Simulation summary

We ran PBEsol on Pt₄In₃Al (space group I4/mmm) and found that its density of states within about 0.2 eV of the Fermi level is 0.373 states/eV per atom.